When MoCrP (space group P-62m, hexagonal) is calculated with DFT (r2SCAN), the max. atomic-sphere spin moment ms is 2.10 μB. When LaCoC2 (space group Amm2, orthorhombic) is calculated with DFT (r2SCAN), the elastic constant C11 is 218 GPa, the elastic constant C12 is 83.4 GPa, the elastic constant C13 is 105 GPa, the elastic constant C22 is 305 GPa, the elastic constant C23 is 130 GPa and the elastic constant C33 is 256 GPa.